{"formula": "AlWO4F", "sg": "C2/c", "xc": "DFT-r2SCAN", "ρ [g/cc]": 5.19, "energy above the convex hull of competing phases [meV per atom]": 33, "cohesion energy [eV per atom]": 6.20}
{"formula": "Mg2SiS4", "sg": "Fd-3m", "xc": "DFT-r2SCAN", "ρ [g/cc]": 2.59, "energy above the convex hull of competing phases [meV per atom]": 138, "cohesion energy [eV per atom]": 4.03}
{"formula": "RbNaTiO3", "sg": "Cmcm", "xc": "DFT-r2SCAN", "ρ [g/cc]": 3.80, "energy above the convex hull of competing phases [meV per atom]": -23, "cohesion energy [eV per atom]": 5.17}
{"formula": "ZnSeO3", "sg": "Pnma", "xc": "DFT-r2SCAN", "ρ [g/cc]": 5.57, "energy above the convex hull of competing phases [meV per atom]": 44, "cohesion energy [eV per atom]": 3.65, "measured": "ZnSeO3 (β): density 4.71 g/cm³"}
{"formula": "LaNiP", "sg": "P6_3/mmc", "xc": "DFT-r2SCAN", "ρ [g/cc]": 6.61, "energy above the convex hull of competing phases [meV per atom]": -56, "cohesion energy [eV per atom]": 5.27, "density of states at the Fermi level [per eV per atom]": 0.37}
{"formula": "Nd4N2Se3", "sg": "C2/m", "xc": "DFT-r2SCAN", "ρ [g/cc]": 6.06, "energy above the convex hull of competing phases [meV per atom]": -33}
{"formula": "SmNiBi2", "sg": "I4/mmm", "xc": "DFT-r2SCAN", "ρ [g/cc]": 10.48, "energy above the convex hull of competing phases [meV per atom]": 60, "density of states at the Fermi level [per eV per atom]": 0.56}
{"formula": "BaScCu4", "sg": "P6/mmm", "xc": "DFT-r2SCAN", "ρ [g/cc]": 6.04, "energy above the convex hull of competing phases [meV per atom]": 40, "cohesion energy [eV per atom]": 3.71, "density of states at the Fermi level [per eV per atom]": 0.61}
{"formula": "KVTeO5", "sg": "P2_1/c", "xc": "DFT-r2SCAN", "ρ [g/cc]": 3.39, "energy above the convex hull of competing phases [meV per atom]": 14, "cohesion energy [eV per atom]": 4.74}
{"formula": "NaPaF6", "sg": "P4_2/m", "xc": "DFT-r2SCAN", "ρ [g/cc]": 5.43, "energy above the convex hull of competing phases [meV per atom]": -37, "cohesion energy [eV per atom]": 5.44}
{"formula": "CsBeBN2", "sg": "Cc", "xc": "r2SCAN+rVV10", "ρ [g/cc]": 4.22, "cohesion energy [eV per atom]": 5.17}
{"formula": "HfTaAl6", "sg": "P4/mmm", "xc": "DFT-r2SCAN", "ρ [g/cc]": 6.63, "energy above the convex hull of competing phases [meV per atom]": 8, "cohesion energy [eV per atom]": 4.88, "density of states at the Fermi level [per eV per atom]": 0.20}
{"formula": "La3WO6(BO3)", "sg": "P63", "xc": "DFT-r2SCAN", "ρ [g/cc]": 6.60, "energy above the convex hull of competing phases [meV per atom]": -17, "cohesion energy [eV per atom]": 7.00}
{"formula": "Cu3PaSe4", "sg": "P-43m", "xc": "DFT-r2SCAN", "ρ [g/cc]": 6.05, "energy above the convex hull of competing phases [meV per atom]": 266, "cohesion energy [eV per atom]": 4.02}
{"formula": "Cs2NaBiCl6", "sg": "Fm-3m", "xc": "vdW-DF3-opt2", "ρ [g/cc]": 3.77, "energy above the convex hull of competing phases [meV per atom]": -7}
{"formula": "K2HoCl5", "sg": "Pnma", "xc": "r2SCAN+rVV10", "ρ [g/cc]": 3.40, "energy above the convex hull of competing phases [meV per atom]": -26}